PET-OMAD-S (machine-learned potential) gives ordered In$_{0.8}$Ga$_{0.2}$As (#119) a bulk modulus K of 54 GPa.

DFT-PBEsol gives Cs2ZrI6 (Fm-3m) a bulk modulus K of 11 GPa.

MACE-MPA-0 (machine-learned potential) gives Sc$_{5}$YN$_{6}$ (#12) a bulk modulus K of 181 GPa.

PBE+D3(BJ) predicts that SiSSe (#156) (lattice parameters set to GeSSe values) has a bulk modulus K of 30 GPa.

optB88-vdW predicts that YS (Fm-3m) (on the lattice of ScS) has a bulk modulus K of 194 GPa.

PET-MAD-S 1.6 (machine-learned potential) predicts that ordered Hf$_{0.5}$Zr$_{0.5}$N (#99) has a bulk modulus K of 218 GPa.

PET-OMAD-S (machine-learned potential) predicts that InScAl$_{2}$Sb$_{4}$ (#25) has a bulk modulus K of 47 GPa.

MACE-MPA-0 (machine-learned potential) gives TaVC (#164) a bulk modulus K of 270 GPa.

PET-OMat-S (machine-learned potential) gives MnFe$_{2}$Ni$_{3}$ (#123) a bulk modulus K of 154 GPa.

PET-MAD-S 1.6 (machine-learned potential) predicts that cubic perovskite CsHgF$_{3}$ (#221) has a bulk modulus K of 58 GPa.

SevenNet-l3i5 (machine-learned potential) predicts that ordered VS$_{1.75}$Se$_{0.25}$ (#160) has a bulk modulus K of 34 GPa.

DFT (LDA) gives YSc$_{2}$In$_{2}$N$_{5}$ (#44) a bulk modulus K of 199 GPa.

MACE-MPA-0 (machine-learned potential) gives CdSc$_{2}$SnO$_{6}$ (#187) a bulk modulus K of 111 GPa.

In the lab, GeHfO4 (I41/a) shows a bulk modulus of 242 GPa. SevenNet-l3i5+D3(BJ) (machine-learned potential) predicts that GeHfO$_{4}$ (#65) has a bulk modulus K of 219 GPa.

PET-OMat-S (machine-learned potential) gives MgCoO$_{2}$ (#156) (lattice parameters set to MgMnO$_{2}$ values) a bulk modulus K of 91 GPa.

PET-OMat-S (machine-learned potential) gives ordered Ta$_{0.875}$Nb$_{0.125}$C (#12) a bulk modulus K of 315 GPa.